First-principles data

formula & space group & system & theory & remark & result \\
\hline
(10-10)-oriented TlCoCl3 surface & P63/mmc & 17.6-Å-thick slab & HSE06 & doubtful: this k-mesh is coarse for a metal & electron affinity 3.2 eV \\
CaMg2CdTe4 & I4/mmm & - & rMS-RPBEl & - & electron effective mass 0.22 mₑ \\
CaAg4Al8Si & P4mm & - & r2SCAN & - & electronic DOS in a window of about ±0.4 eV centered on the Fermi energy 0.266 states/eV per atom \\
NbW2S4Te2 & P1 & neutral tungsten antisite on the tellurium site (WTe) (site 1 of 2), calculated in a cell of 36 atoms & r2SCAN+rVV10 & - & electronic DOS in a window of about ±0.4 eV centered on the Fermi energy 0.266 states/eV per atom \\
Sr2BeP2 & Cmc21 & - & HSE06 & doubtful & calculated band-gap energy 0.3 eV \\
B11 TiAu & P4/nmm & Sn substituting for Ti, 1 in 16 & r2SCAN+SOC & doubtful: it includes the strain energy of another functional's geometry & energy of substitution 0.9 eV \\
Sr3Pd4Bi2Sb2 & P-3m1 & neutral vacancy on the palladium sublattice (VPd) (8-fold site), calculated in a cell of 44 atoms & MS-PBEl & - & electronic DOS in a window of about ±0.4 eV centered on the Fermi energy 0.397 states/eV per atom \\
α-Mg2C3 & - & gold at the magnesium position (AuMg), substitution level 1/12 & mBJ & - & net spin magnetization integrated over the cell 1 μ_B; maximum local spin moment 0.142 μ_B \\
(1 0 0)-oriented CsAc2F7 surface & Cmmm & 11.6-Å-thick slab & PBEsol & - & electron affinity 1.7 eV \\
(1 1 0)-oriented Zr4Al surface & I4/m & 19.8-Å-thick slab & r2SCAN & - & surface energy 2.1 J/m2 \\
Y3Cu4Si2 & C2/m & neutral vacancy on the yttrium sublattice (VY) (site 1 of 2), 27-site supercell, all Δμ = 0 relative to the elemental phases & r2SCAN & - & formation energy 4.2 eV \\
(0 0 1)-oriented MoSn2O6 surface & P42/mnm & 4.9-Å-thick slab & r2SCAN & - & electronic DOS in a window of about ±0.2 eV centered on the Fermi energy 0.259 states/eV per atom; near-EF spin polarization 43.91 % \\
δ′-Ti2N & - & selenium at the nitrogen position (SeN), substitution level 1/10 & r2SCAN+SOC & doubtful: it includes the strain energy of another functional's geometry & energy of substitution 4.9 eV \\
(0 1 0)-oriented CsRbTlSb surface & Imm2 & 6.2-Å-thick slab & optB88-vdW & - & electron affinity 1.5 eV \\
filled beta-Mn-type Mo3Ni2N & - & neutral vacancy on the molybdenum sublattice (VMo), calculated in a cell of 24 atoms & HSE06 & - & electronic DOS in a window of about ±0.4 eV centered on the Fermi energy 0.524 states/eV per atom \\
CoPtCu12 & R-3 & - & EAM (force field) & not the ground state & V/N 12 Å³/atom \\
MgCd2Te3 & Cc & - & HSE06 & - & a 7.995 Å; cell parameter along the b axis 13.85 Å; lattice constant c 8.002 Å; calculated density 5.027 g/cm^3; avg. NN distance rNN 2.812 Å; conventional unit-cell parameter β 109.5 degrees \\
In2TeS & R3m & sheet, layer count 1 & LDA & - & calculated Eg^dir 0.769 eV \\
CsTl2NbTe4 & I-42m & (001) surface, 18.0 Å film & PBEsol & - & ionisation energy 5.1 eV \\
(0 0 1)-oriented LaPdSn surface & Pnma & 4.0-Å-thick slab & PBEsol & - & electronic DOS in a window of about ±0.2 eV centered on the Fermi energy 0.871 states/eV per atom \\
AlIn2Sb3 & Imm2 & - & r2SCAN & - & electronic DOS in a window of about ±0.4 eV centered on the Fermi energy 0.303 states/eV per atom \\
FrRbO4 & C2/m & (010) surface, 4.3 Å film & PBEsol & - & surface energy 0.2 J/m2 \\
Sr2MgTeO6 & C2/m & lutetium at the strontium position (LuSr), substitution level 1/6 & HSE06 & doubtful: it includes the strain energy of another functional's geometry & energy of substitution 1.0 eV \\
Au13Ag3 & Amm2 & copper at the silver position (CuAg) (next to 2 Ag and 10 Au), substitution level 1/6 & r2SCAN+SOC & doubtful & electronic DOS in a window of about ±0.4 eV centered on the Fermi energy 0.270 states/eV per atom \\